Simulation summary

* amorphous In-Ga-Zn-O (In:Ga:Zn = 1:2:1), O atom (bonded to 1 In, 1 Ga and 2 Zn; 2.56 Å from the defect) at an O vacancy (charge +2; the missing O was bonded to 1 In, 2 Ga and 1 Zn; nearest metals Ga at 2.4 Å, Zn at 2.5 Å, In at 2.5 Å, Ga at 2.8 Å and Ga at 3.6 Å): DFT-r2SCAN (remark: not checked against measurements; a learned potential made the glass; without the cell's charged background, about 0.2 eV higher per unit of positive charge; with the core hole its sign may differ) initial-state O 1s binding-energy shift (relative to its element's mean in the defect-free film) 0.58 eV, initial-state O 1s binding-energy shift (relative to the same atom without the defect) 0.47 eV
* tetragonal P4mm PbTiO3(001) ferroelectric capacitor with Pt(001) electrodes under short-circuit boundary conditions, 13 cation planes thick, ending in PbO, fcc Pt strained to fit the film, abrupt single-domain model, planes counted from the interface that the polarization points away from: r2SCAN+rVV10 (remark: not checked against measurements) out-of-plane polar cation-anion offset in cation plane 13 0.46 Å
* adsorbate-free Cu(111) surface, ordered monolayer of the phosphonic acid C18H39O3P (R-PO(OH)2 → RPO3* + H2, R = octadecyl), 5.21 molecules/nm², 2 per cell: optB88-vdW on rev-vdW-DF2 geometries (remark: not checked against measurements; noisy by about 0.05 eV) work function of the uncoated surface 5.10 eV
* amorphous In-Ga-Zn oxide (In:Ga:Zn = 2:1:1), O atom (bonded to 3 In and 1 Zn at 2.05 to 2.29 Å), defect-free, quenched sample 3: r2SCAN with semicore states (remark: such values missed their lab check; a learned potential made the glass) quadrupole coupling C_Q of ¹⁷O -2.80 MHz
* orthorhombic HfO2 (hafnia) (Pca21), Hf-site Cr (CrHf), chemical potentials referenced to the elemental phases: r2SCAN with HSE06 band edges (remark: not checked against measurements) formation energy with Fermi level in mid gap 5.07 eV, most stable charge with Fermi level in mid gap -1 e
* cubic RuAl (ruthenium aluminide) (Pm-3m), (210) surface plane, outer planes as cut: Ru/Al/Ru/Al at depths of 0.0/0.7/1.3/2.0 Å: optB88-vdW//rev-vdW-DF2 (remark: not checked against measurements) surface energy (at mid-range chemical potentials) 3.0 J/m²
* wurtzite AlN (P63mc), Ge on Al's site, charge +1, no free-carrier scattering, averaged over directions: PBEsol (partly with r2SCAN force constants) + T-matrix and Boltzmann transport (remark: the same calculation in r2SCAN missed its lab check on dopants that give free carriers; the defect's scattering is probably a little low) lattice thermal conductivity at 300 K (1e17 defects/cm³) 312 W/(m K), lattice thermal conductivity at 300 K (1e18 defects/cm³) 309 W/(m K), lattice thermal conductivity at 300 K (1e19 defects/cm³) 279 W/(m K), lattice thermal conductivity at 300 K (1e20 defects/cm³) 173 W/(m K), lattice thermal conductivity at 300 K (1e21 defects/cm³) 63.8 W/(m K)
* gas-phase dissociative ionization e⁻ + Mo(CO)3(CNMe) → Mo(CO)3⁺ + CNMe + 2 e⁻, CNMe: methyl isocyanide: B2GP-PLYP-D3(BJ)//ωB97X-D3(BJ) (remark: not checked against measurements) thermochemical threshold energy at 0 K 10.14 eV